Computed values

crystal & space group & system & theory & remark & E$_{surf}$ [J/m^2] \\
\hline
Pb$_4$GeTe$_5$ (110) surface & I4 & 7.1 Å film & GGA-PBEsol & - & 0.31 \\
lead selenate (PbSeO$_4$) & P2$_1$/c & (001) slab, 7.0 Å film & r²SCAN+rVV10 & - & 0.43 \\
CoWP2 & P63/mmc & (11-20) surface, 8.2 Å film & r²SCAN & - & 2.45 \\
TlCdSbBr$_6$ (11$\bar{2}$0) surface & P312 & 10.7 Å film & HSE & - & 0.08 \\
Hf2Co3Si4 & P21/c & (001) surface, 7.2 Å film & GGA-PBEsol & - & 2.52 \\
Ti$_4$In$_3$ (10$\bar{1}$1) surface & P6$_3$/m & 7.8 Å film & r²SCAN & - & 1.57 \\
LiRhSe$_2$ (10$\bar{1}$0) surface & P$\bar{3}$m1 & 13.0 Å film & HSE & doubtful: it includes the strain energy of another functional's geometry & 0.80 \\
lithium borocarbide (LiBC) & P6$_3$/mmc & (11$\bar{2}$0) slab, 4.1 Å film & vdW-DF-cx & doubtful: it includes the strain energy of another functional's geometry & 3.26 \\
Rb2HgGeSe4 & I-42m & (001) surface, 17.3 Å film & GGA-PBEsol & - & 0.61 \\
Sc5Ag4Al & P4/mmm & (110) surface, 7.2 Å film & r²SCAN & - & 1.30 \\
BaAgAsTe3 & P21/m & (110) surface, 3.9 Å film & GGA-PBEsol & - & 0.41 \\
MgTi$_2$Pt$_2$ (100) surface & P4/mbm & 3.8 Å film & r²SCAN+SOC & - & 2.03 \\
Nb$_2$B$_3$ (001) surface & Cmcm & 4.7 Å film & r²SCAN+SOC & doubtful: it includes the strain energy of another functional's geometry & 3.23 \\
Fe$_2$Ge (100) surface & I4/mmm & 7.6 Å film & r²SCAN & - & 1.67 \\
KZnP (11$\bar{2}$0) surface & P6$_3$/mmc & 10.1 Å film & HSE & - & 0.54 \\
MgTiNi & P4/nmm & (100) surface, 7.5 Å film & GGA-PBEsol & - & 1.81 \\
CaScHf$_2$N$_4$ (110) surface & Imma & 11.4 Å film & PET-MAD-S 1.6 (machine-learned potential) & - & 1.24 \\
RbLaS2 & R-3m & (11-20) surface, 6.4 Å film & SCAN+rVV10 & doubtful: it includes the strain energy of another functional's geometry & 0.80 \\
Ti$_6$SnSb$_2$ (10$\bar{1}$0) surface & P$\bar{6}$2m & 6.2 Å film & GGA-PBEsol & - & 1.71 \\
La$_3$AgAl$_3$Ge$_2$ (10$\bar{1}$0) surface & P$\bar{6}$2m & 18.9 Å film & r²SCAN+SOC & doubtful: it includes the strain energy of another functional's geometry & 0.92 \\
RbHS & R3m & (11-20) surface, 10.3 Å film & PET-OMat-S (machine-learned potential) & - & 0.16 \\
Mg$_3$ZnAl$_3$Ge$_2$ (10$\bar{1}$0) surface & P$\bar{6}$2m & 11.7 Å film & vdW-DF-cx & doubtful: it includes the strain energy of another functional's geometry & 0.94 \\
CsKSiH$_6$ (110) surface & F$\bar{4}$3m & 5.7 Å film & PET-OMat-S (machine-learned potential) & - & 0.11 \\
SrLa$_5$Ag$_6$ (100) surface & Cmmm & 8.0 Å film & r²SCAN+SOC & doubtful: it includes the strain energy of another functional's geometry & 0.79 \\
ScTiIrNi & F-43m & (110) surface, 6.6 Å film & MACE-MPA-0 (machine-learned potential) & - & 1.45 \\
gallium tantalate (GaTaO$_4$) & C2/m & (110) slab, 3.6 Å film & r²SCAN & - & 0.81 \\
Ca$_2$LaAg$_2$Ge$_2$ (11$\bar{2}$0) surface & R$\bar{3}$m & 4.6 Å film & HSE & doubtful: it includes the strain energy of another functional's geometry & 0.70 \\
Al$_2$GaB$_3$N$_6$ (10$\bar{1}$0) surface & P31m & 8.6 Å film & GGA-PBEsol & - & 1.02 \\
Hf$_6$FeNi (100) surface & I4/mmm & 6.7 Å film & r²SCAN & - & 1.85 \\
Sr2PbGe2 & Cmmm & (100) surface, 8.1 Å film & GGA-PBEsol & - & 0.80 \\
HfMnAu$_4$ (110) surface & P4/mmm & 9.8 Å film & GGA-PBEsol & - & 1.30 \\
Ca$_2$HfIr$_3$ (10$\bar{1}$0) surface & P6$_3$/mmc & 14.7 Å film & PET-OMat-S (machine-learned potential) & - & 1.22 \\